First-principles data

Task: estimate the DFT (r2SCAN) result for an In atom (with a share of the trapped electrons; neighbours O at 2.12, 2.19, 2.26, 2.36 and 2.52 Å; nearest metal In at 3.26 Å; 2.86 Å from the defect) at interstitial H (charge -1; as a hydroxyl; nearest metals In at 2.5 Å, In at 2.7 Å, In at 2.9 Å, In at 2.9 Å and In at 3.1 Å) in amorphous In2O3 (remark: such values missed their lab check, which had only other elements; a learned potential made the glass; the structure isn't a minimum in HSE06; it may ionize in a larger cell; metals trap two of the electrons, and in HSE06 such forms are almost never as stable as charge +1).
Answer: quadrupole coupling C_Q of ¹¹⁵In -182 MHz and field-gradient asymmetry η 0.21

Task: estimate the DFT (r2SCAN) result for an In atom (neighbours O at 2.08, 2.10, 2.21, 2.22, 2.30 and 2.33 Å; nearest metal Zn at 2.97 Å; 2.53 Å from the defect) at an O vacancy (charge +2; the missing O was bonded to 3 In and 1 Zn; nearest metals In at 2.0 Å, Zn at 2.4 Å, In at 2.5 Å, In at 2.6 Å and Zn at 3.2 Å) in amorphous indium zinc oxide with an atomic In:Zn ratio of 2:1 (remark: such values missed their lab check, which had only other elements; a learned potential made the glass; the sign means little, as η is near 1).
Answer: quadrupole coupling C_Q of ¹¹⁵In 178 MHz and field-gradient asymmetry η 0.99

Q: What does LAK on r2SCAN geometries give for an In atom (bonded to 5 O; 3.17 Å from the defect) at interstitial H (charge +1; as a hydroxyl; nearest metals Ga at 2.5 Å, In at 2.7 Å, In at 2.9 Å, Zn at 3.1 Å and Ga at 3.1 Å) in amorphous In-Ga-Zn oxide (In:Ga:Zn = 2:3:1) (remark: such values missed their lab check, which had only other elements; a learned potential made the glass)?
A: The quadrupole coupling C_Q of ¹¹⁵In is 184 MHz.

Q: What does HSE06 on r2SCAN geometries give for an In atom (neighbours O at 1.99, 2.06, 2.18, 2.29 and 2.61 Å; nearest metal In at 3.16 Å; 2.46 Å from the defect) at an O vacancy (charge +2; the missing O was bonded to 3 In; nearest metals In at 2.2 Å, In at 2.5 Å, In at 3.1 Å, Ga at 3.5 Å and In at 3.5 Å) in amorphous mixed oxide of indium, gallium and zinc in the atomic proportions 3:1:1 (remark: such values missed their lab check, which had only other elements; a learned potential made the glass; the sign means little, as η is near 1)?
A: The quadrupole coupling C_Q of ¹¹⁵In is -511 MHz and the field-gradient asymmetry η is 0.94.

Task: estimate the HSE06 on r2SCAN geometries result for an In atom (bonded to 6 O; 3.92 Å from the defect) at an O vacancy (charge 0; the missing O was bonded to 2 In and 2 Zn; nearest metals In at 1.6 Å, Zn at 1.9 Å, In at 2.2 Å, Zn at 2.7 Å and In at 3.8 Å) in amorphous indium zinc oxide with an atomic In:Zn ratio of 5:1 (remark: such values missed their lab check, which had only other elements; a learned potential made the glass; it may ionize in a larger cell; the sign means little, as η is near 1).
Answer: quadrupole coupling C_Q of ¹¹⁵In -115 MHz

Q: What does LAK on r2SCAN geometries give for an In atom (bonded to 5 O; 2.58 Å from the defect) at interstitial H (charge -1; as a hydroxyl; nearest metals Ga at 2.3 Å, Ga at 2.6 Å, In at 2.6 Å, Ga at 2.7 Å and In at 2.7 Å) in amorphous In-Ga oxide (In:Ga = 1:1) (remark: such values missed their lab check, which had only other elements; a learned potential made the glass; metals trap two of the electrons, and in HSE06 such forms are almost never as stable as charge +1; includes a lasting rearrangement of the glass)?
A: The quadrupole coupling C_Q of ¹¹⁵In is -178 MHz.

Task: estimate the LAK on r2SCAN geometries result for an In atom (with a share of the trapped electrons; neighbours O at 2.15, 2.16 and 2.24 Å; nearest metal In at 2.85 Å; 2.09 Å from the defect) at an O vacancy holding one H (charge -1; as H on metal; the missing O was bonded to 3 In and 1 Zn; nearest metals In at 2.1 Å, In at 2.1 Å, Zn at 2.2 Å, In at 2.6 Å and Zn at 3.7 Å) in amorphous mixed oxide of indium, gallium and zinc in the atomic proportions 10:1:1 (remark: such values missed their lab check, which had only other elements; a learned potential made the glass; it may ionize in a larger cell; metals trap two of the electrons, and in HSE06 such forms are almost never as stable as charge +1; the sign means little, as η is near 1).
Answer: quadrupole coupling C_Q of ¹¹⁵In -342 MHz and field-gradient asymmetry η 0.94

Q: What does LAK on r2SCAN geometries give for an In atom (bonded to 5 O; 2.75 Å from the defect) at an O vacancy with one H 2.6 Å away (charge -1; as H on metal; the missing O was bonded to 2 In and 2 Zn; the metals nearest to the vacant site are In at 1.6 Å, In at 2.0 Å, Zn at 2.2 Å, Zn at 2.3 Å and Ga at 3.4 Å) in amorphous InGaZnO4 of low density (5.24 g/cm³) (remark: such values missed their lab check, which had only other elements; a learned potential made the glass; metals trap two of the electrons, and in HSE06 such forms are almost never as stable as charge +1)?
A: The quadrupole coupling C_Q of ¹¹⁵In is 245 MHz.

Task: estimate the HSE06 on r2SCAN geometries result for an In atom (bonded to 5 O at 2.08 to 2.18 Å) in amorphous indium zinc oxide with an atomic In:Zn ratio of 1:2 (defect-free quenched configuration #6) (remark: such values missed their lab check, which had only other elements; a learned potential made the glass).
Answer: quadrupole coupling C_Q of ¹¹⁵In 166 MHz

Q: What does LAK on r2SCAN geometries give for an In atom (with a share of the trapped electrons; neighbours O at 2.06, 2.20, 2.25 and 2.38 Å; nearest metal In at 2.92 Å; 1.62 Å from the defect) at an O vacancy with one H 4.1 Å away (charge -1; as H on metal; the missing O was bonded to 3 In and 1 Ga; the metals nearest to the vacant site are In at 1.6 Å, In at 1.7 Å, In at 2.5 Å, In at 3.3 Å and In at 3.4 Å) in amorphous mixed oxide of indium, gallium and zinc in the atomic proportions 4:1:1 (remark: such values missed their lab check, which had only other elements; a learned potential made the glass; it may ionize in a larger cell; metals trap two of the electrons, and in HSE06 such forms are almost never as stable as charge +1)?
A: The quadrupole coupling C_Q of ¹¹⁵In is -279 MHz and the field-gradient asymmetry η is 0.34.

Q: What does DFT (r2SCAN) give for an In atom (bonded to 5 O; to 6 O without the defect; 2.24 Å from the defect) at an O vacancy (charge +2; the missing O was bonded to 2 In and 1 Ga; nearest metals In at 2.2 Å, In at 2.2 Å, Ga at 2.9 Å, In at 3.1 Å and Ga at 3.2 Å) in amorphous In-Ga oxide (In:Ga = 2:1) (remark: such values missed their lab check, which had only other elements; a learned potential made the glass)?
A: The quadrupole coupling C_Q of ¹¹⁵In is -194 MHz and the field-gradient asymmetry η is 0.79.

Task: estimate the LAK on r2SCAN geometries result for an In atom (neighbours O at 2.05, 2.07, 2.14, 2.16 and 2.28 Å; nearest metal Ga at 2.85 Å; 2.43 Å from the defect) at an O vacancy (charge +2; the missing O was bonded to 4 In; nearest metals In at 2.4 Å, In at 2.4 Å, In at 2.6 Å, In at 2.7 Å and Ga at 3.3 Å) in amorphous mixed oxide of indium, gallium and zinc in the atomic proportions 3:2:1 (remark: such values missed their lab check, which had only other elements; a learned potential made the glass; includes a lasting rearrangement of the glass).
Answer: quadrupole coupling C_Q of ¹¹⁵In 258 MHz and field-gradient asymmetry η 0.73

Task: estimate the DFT (r2SCAN) result for an In atom (bonded to 6 O; 2.83 Å from the defect) at interstitial H (charge -1; as H on metal; nearest metals Zn at 1.7 Å, In at 1.8 Å, In at 2.8 Å, In at 2.8 Å and Ga at 3.4 Å) in amorphous mixed oxide of indium, gallium and zinc in the atomic proportions 3:1:2 (remark: such values missed their lab check, which had only other elements; a learned potential made the glass; usually not the lowest form at this charge).
Answer: quadrupole coupling C_Q of ¹¹⁵In -210 MHz and field-gradient asymmetry η 0.45

Q: What does LAK on r2SCAN geometries give for an In atom (bonded to 5 O; 2.55 Å from the defect) at interstitial H (charge +1; as a hydroxyl; nearest metals Zn at 2.4 Å, In at 2.5 Å, In at 2.6 Å, In at 2.7 Å and In at 3.0 Å) in amorphous mixed oxide of indium, gallium and zinc in the atomic proportions 5:1:6 (remark: such values missed their lab check, which had only other elements; a learned potential made the glass; the structure isn't a minimum in HSE06)?
A: The quadrupole coupling C_Q of ¹¹⁵In is -205 MHz.

Q: What does HSE06 on r2SCAN geometries give for an In atom (bonded to 6 O at 2.06 to 2.38 Å) in amorphous In-Ga oxide (In:Ga = 1:2) (defect-free, quenched sample 6) (remark: such values missed their lab check, which had only other elements; a learned potential made the glass)?
A: The quadrupole coupling C_Q of ¹¹⁵In is -334 MHz.

Q: What does DFT (r2SCAN) give for an In atom (neighbours O at 2.09, 2.19, 2.20 and 2.30 Å; H at 1.76 Å; nearest metal Ga at 3.18 Å; 1.76 Å from the defect) at an O vacancy holding one H (charge -1; as H on metal; the missing O was bonded to 1 In, 1 Ga and 2 Zn; nearest metals Ga at 1.7 Å, Zn at 1.9 Å, Zn at 1.9 Å, In at 2.6 Å and Ga at 3.2 Å) in amorphous mixed oxide of indium, gallium and zinc in the atomic proportions 4:2:3 (remark: such values missed their lab check, which had only other elements; a learned potential made the glass; metals trap two of the electrons, and in HSE06 such forms are almost never as stable as charge +1)?
A: The quadrupole coupling C_Q of ¹¹⁵In is -320 MHz and the field-gradient asymmetry η is 0.27.